Simulation summary

r²SCAN gives As at the Ge position (As<sub>Ge</sub>) in argutite (GeO<sub>2</sub>) (spin state with total moment 1 μB for defect charge 0 and 0 μB for defect charge -1) (remark: one charge is never the lowest (negative U); one charge would lose its carrier to a band; this method missed its lab check) a (0/1-) charge transition level above the VBM of 2.56 eV and a (0/1-) charge transition level below the CBM of -0.06 eV.